Computed values

formula; system; theory; remark; Ek(projectile) [eV]
initially clean Si(100)-p(2×2) buckled-dimer surface with F at a coverage of 13.5 × 10¹⁴ cm⁻²; one impact of a neutral 5 eV F atom, incident along the normal, aimed at a point 0.1 Å from the highest Si atom, on a line that passes 1.30 Å from F 0.8 Å above the top and 1.50 Å from F 0.6 Å above the top, slab at 0 K, at the moment of the greatest force on the projectile; r²SCAN molecular dynamics; "the total energy wasn't well conserved; one trajectory, not a mean"; 1.29